Simulation summary

According to binary-encounter-Bethe (BEB) theory on G0W0 levels//ωB97X-D3(BJ), gaseous Bi(vinyl) (name: vinylbismuth) (remark: this method missed its lab check) has a total electron-impact ionization cross section at the peak of 10.8 Å². At the binary-encounter-Bethe (BEB) theory on Hartree-Fock orbitals with an ωB97M-V threshold level, gaseous SiCl2(OiPr) (name: dichloro(isopropoxo)silicon) (remark: this method missed its lab check) shows a total electron-impact ionization cross section at the peak of 17.5 Å². According to binary-encounter-Bethe (BEB) theory on G0W0 levels//ωB97X-D3(BJ), gaseous MoCl(NH2) (name: amidochloromolybdenum) (remark: not checked against measurements) has a total electron-impact ionization cross section at the peak of 12.7 Å² and an electron energy E<sub>max</sub> at peak ionization cross section of 68 eV. According to binary-encounter-Bethe (BEB) theory on Hartree-Fock orbitals with an ωB97M-V threshold, gaseous ZnS (name: zinc monosulfide) (remark: this method missed its lab check) has a total electron-impact ionization cross section at the peak of 8.22 Å².